DFT results

Y<sub>3</sub>Au<sub>2</sub>Zn (space group P4/mmm) was studied in WC, where its density of states N(E) averaged over approximately E<sub>F</sub> ± 0.2 eV equals 0.706 states/eV per atom. Mn<sub>2</sub>B (100) (space group I4/mcm) (10.0 Å slab) was studied in optB86b-vdW (remark: doubtful), where its density of states N(E) averaged over approximately E<sub>F</sub> ± 0.2 eV equals 0.874 states/eV per atom, its spin polarization near E<sub>F</sub> equals -13.58 % and its maximum site-projected spin moment equals 2.704 μB. Within hybrid DFT (HSE06), Ti<sub>3</sub>Nb<sub>2</sub> (space group I4/mmm) is found to have a density of states N(E) averaged over approximately E<sub>F</sub> ± 0.2 eV of 1.194 states/eV per atom. Within MVS, a (001) thin film of Mg<sub>2</sub>Pd<sub>4</sub>Sn<sub>3</sub> (t<sub>film</sub> ≈ 9 Å, surface ∥ parent {0001}_hex) is found to have a density of states N(E) averaged over approximately E<sub>F</sub> ± 0.2 eV of 0.651 states/eV per atom.